First-principles data

crystal	case	theory	result
intermediate in the aqueous cleavage of the Ge-Ge bond of Ge(GeH3)(OH)2-GeH3 (a cluster model of germanium) by water (helped by HF)	3 further explicit waters, etchant at 1 mol/L, direct path with no adduct; at this point: with the bond broken and a new group on the center	ωB97M-V/SMD//B3LYP-D4	net atomic charge of the germanium centre from intrinsic atomic orbitals 1.34 e; IAO partial charge of the leaving germanium atom -0.36 e
second transition state of Ge-Sn bond rupture in the wet etching of GeSn by aqueous OH⁻ (cluster model GeH2(OH)-SnH3)	3 further explicit waters, etchant at 1 mol/L, direct path with no adduct; at this point: H transfer	ωB97M-V/SMD//B3LYP-D4	net atomic charge of the germanium centre from intrinsic atomic orbitals 1.13 e; IAO partial charge of the leaving tin atom 0.26 e
third transition state in the aqueous cleavage of the Ge-Ge bond of Ge(OH)3-GeH3 (a cluster model of germanium) by water	3 further explicit waters, in pure water, associative path; at this point: 2 H transfers	ωB97M-V/SMD//B3LYP-D4	net atomic charge of the germanium centre from intrinsic atomic orbitals 1.76 e; IAO partial charge of the leaving germanium atom -0.12 e
second transition state in the aqueous cleavage of the Ge-Ge bond of GeH(GeH3)(OH)-GeH3 (a cluster model of germanium) by water	3 further explicit waters, in pure water, direct path with no adduct; at this point: H transfer	ωB97M-V/SMD//B3LYP-D4	net atomic charge of the germanium centre from intrinsic atomic orbitals 1.01 e; IAO partial charge of the leaving germanium atom -0.20 e
third transition state in the aqueous cleavage of the Ge-Ge bond of Ge(OGeH3)3-GeH3 (a cluster model of germanium under its native oxide) by OH⁻	3 further explicit waters, etchant at 1 mol/L, associative path; at this point: H transfer	ωB97M-V/SMD//B3LYP-D4	net atomic charge of the germanium centre from intrinsic atomic orbitals 1.69 e; IAO partial charge of the leaving germanium atom -0.09 e
third transition state in the aqueous cleavage of the Ge-Ge bond of GeH2(GeH3)-GeH3 (a cluster model of germanium) by NH3	3 further explicit waters, etchant at 1 mol/L, direct path with no adduct; at this point: H transfer	ωB97M-V/SMD//B3LYP-D4	net atomic charge of the germanium centre from intrinsic atomic orbitals 0.61 e; IAO partial charge of the leaving germanium atom -0.10 e
second intermediate in the aqueous cleavage of the Ge-Ge bond of GeH(GeH3)2-GeH3 (a cluster model of germanium) by water	3 further explicit waters, in pure water, direct path with no adduct; at this point: with the bond broken and a new group on the center	ωB97M-V/SMD//B3LYP-D4	net atomic charge of the germanium centre from intrinsic atomic orbitals 0.53 e; IAO partial charge of the leaving germanium atom -0.30 e; Wiberg index of the Ge–O bond just formed 0.60
intermediate in the aqueous cleavage of the Ge-Ge bond of GeH(GeH3)2-GeH3 (a cluster model of germanium) by OH⁻	3 further explicit waters, etchant at 1 mol/L, direct path with no adduct; at this point: with the bond broken and a new group on the center	ωB97M-V/SMD//B3LYP-D4	net atomic charge of the germanium centre from intrinsic atomic orbitals 0.54 e; IAO partial charge of the leaving germanium atom -0.40 e; Wiberg index of the Ge–O bond just formed 0.71
intermediate for Ge-Si bond breaking in wet etching of SiGe by aqueous H2F3⁻ (cluster model Ge(SiH3)(OH)2-SiH3)	3 further explicit waters, etchant at 1 mol/L, direct path with no adduct; at this point: with the bond broken and a new group on the center	ωB97M-V/SMD//B3LYP-D4	net atomic charge of the germanium centre from intrinsic atomic orbitals 1.37 e; IAO partial charge of the leaving silicon atom -0.27 e; Wiberg index of the Ge–F bond just formed 0.60
intermediate IM2 in the Ge-Si bond-breaking reaction of OH⁻(aq) with the SiGe model cluster GeH2(OH)-SiH3	3 further explicit waters, etchant at 1 mol/L, associative path; at this point: with the bond broken and a new group on the center	ωB97M-V/SMD//B3LYP-D4	net atomic charge of the germanium centre from intrinsic atomic orbitals 1.16 e; IAO partial charge of the leaving silicon atom -0.29 e
second intermediate in the aqueous cleavage of the Ge-Ge bond of GeH(GeH3)(OH)-GeH3 (a cluster model of germanium) by OH⁻	3 further explicit waters, etchant at 1 mol/L, associative path; at this point: with the bond broken and a new group on the center	ωB97M-V/SMD//B3LYP-D4	net atomic charge of the germanium centre from intrinsic atomic orbitals 1.02 e; IAO partial charge of the leaving germanium atom -0.39 e
the third transition state in the aqueous oxidation of the Ge-Si bond of GeH(GeH3)2-SiH3 (a cluster model of SiGe) by HO2⁻	3 further explicit waters, etchant at 1 mol/L, multistep oxidation; at this point: Ge-O forms and O-O breaks	ωB97M-V/SMD//B3LYP-D4	net atomic charge of the germanium centre from intrinsic atomic orbitals -0.36 e; IAO partial charge of the leaving silicon atom 1.03 e; Wiberg index of the developing Ge···O bond 0.12
the third transition state in the aqueous cleavage of the Ge-Ge bond of GeH2(OH)-GeH3 (a cluster model of germanium) by OH⁻	3 further explicit waters, etchant at 1 mol/L, associative path; at this point: H transfer	ωB97M-V/SMD//B3LYP-D4	net atomic charge of the germanium centre from intrinsic atomic orbitals 1.14 e; IAO partial charge of the leaving germanium atom -0.06 e
third transition state in the aqueous cleavage of the Ge-H bond of Ge(OH)3-H by OH⁻	3 further explicit waters, etchant at 1 mol/L, associative path; at this point: H transfer	ωB97M-V/SMD//B3LYP-D4	net atomic charge of the germanium centre from intrinsic atomic orbitals 1.73 e; IAO partial charge of the leaving hydrogen atom -0.43 e
the second transition state in the aqueous cleavage of the Ge-Si bond of Ge(SiH3)(OH)2-SiH3 (a cluster model of SiGe) by HF2⁻	4 further explicit waters, etchant at 1 mol/L, direct path with no adduct; at this point: 2 H transfers	ωB97M-V/SMD//B3LYP-D4	net atomic charge of the germanium centre from intrinsic atomic orbitals 1.33 e; IAO partial charge of the leaving silicon atom -0.09 e
aqueous Ge–Si cleavage intermediate of GeH(SiH3)2-SiH3 (cluster model for SiGe) with F⁻ as the attacking species	3 further explicit waters, etchant at 1 mol/L, direct path with no adduct; at this point: with the bond broken and a new group on the center	ωB97M-V/SMD//B3LYP-D4	net atomic charge of the germanium centre from intrinsic atomic orbitals 0.51 e; IAO partial charge of the leaving silicon atom -0.29 e
the third transition state in the aqueous cleavage of the Ge-Ge bond of Ge(OH)2-Ge on an edge of a ten-atom cage cut from germanium and capped with H, as on a (100) face (a cluster model of germanium) by HF	3 further explicit waters, etchant at 1 mol/L, associative path; at this point: H transfer	ωB97M-V/SMD//B3LYP-D4	net atomic charge of the germanium centre from intrinsic atomic orbitals 1.38 e; IAO partial charge of the leaving germanium atom -0.40 e
intermediate in the aqueous cleavage of the Ge-Si bond of GeH-Si at a corner of a ten-atom cage cut from silicon and capped with H, as on a (111) face, with Si elsewhere (a cluster model of SiGe) by F⁻	3 further explicit waters, etchant at 1 mol/L, direct path with no adduct; at this point: with the bond broken and a new group on the center	ωB97M-V/SMD//B3LYP-D4	net atomic charge of the germanium centre from intrinsic atomic orbitals 0.51 e; IAO partial charge of the leaving silicon atom -0.31 e
the fourth transition state in the aqueous cleavage of the Ge-O bond of GeF3-OSiH3 (a cluster model of SiGe's oxide) by H2O2 (keeping its O-O bond)	3 further explicit waters, etchant at 1 mol/L, associative path; at this point: Ge-O breaks	ωB97M-V/SMD//B3LYP-D4	net atomic charge of the germanium centre from intrinsic atomic orbitals 1.88 e; IAO partial charge of the leaving oxygen atom -0.88 e
third transition state in the aqueous cleavage of the Ge-Ge bond of GeH(OH)2-GeH3 (a cluster model of germanium) by F⁻	3 further explicit waters, etchant at 1 mol/L, associative path; at this point: Ge-O forms	ωB97M-V/SMD//B3LYP-D4	net atomic charge of the germanium centre from intrinsic atomic orbitals 1.55 e; IAO partial charge of the leaving germanium atom -0.39 e; Wiberg index of the developing Ge···O bond 0.05
second transition state in the aqueous cleavage of the Ge-H bond of Ge(GeH3)2(SiH3)-H (a cluster model of SiGe) by OH⁻	3 further explicit waters, etchant at 1 mol/L, direct path with no adduct; at this point: H transfer	ωB97M-V/SMD//B3LYP-D4	net atomic charge of the germanium centre from intrinsic atomic orbitals 0.41 e; IAO partial charge of the leaving hydrogen atom -0.46 e
intermediate IM2 in the Ge-Si bond-breaking reaction of OH⁻(aq) with the SiGe model cluster Ge(SiH3)(OH)2-SiH3	3 further explicit waters, etchant at 1 mol/L, associative path; at this point: with the bond broken and a new group on the center	ωB97M-V/SMD//B3LYP-D4	net atomic charge of the germanium centre from intrinsic atomic orbitals 1.31 e; IAO partial charge of the leaving silicon atom -0.28 e
second transition state in the aqueous cleavage of the Ge-Ge bond of GeH2(GeH3)-GeH3 (a cluster model of germanium) by water (helped by H3PO4)	3 further explicit waters, etchant at 1 mol/L, direct path with no adduct; at this point: H transfer	ωB97M-V/SMD//B3LYP-D4	net atomic charge of the germanium centre from intrinsic atomic orbitals 0.67 e; IAO partial charge of the leaving germanium atom -0.17 e
third transition state in the aqueous cleavage of the Ge-Ge bond of GeHF2-GeH3 (a cluster model of germanium) by HF	3 further explicit waters, etchant at 1 mol/L, associative path; at this point: H transfer	ωB97M-V/SMD//B3LYP-D4	net atomic charge of the germanium centre from intrinsic atomic orbitals 1.71 e; IAO partial charge of the leaving germanium atom -0.24 e